* orthorhombic AlAs2In2Sb [Imm2]: HSE06 hybrid DFT computed minimum direct energy gap 0.650 eV, hole eff. mass (directional harmonic avg.) 0.112 m₀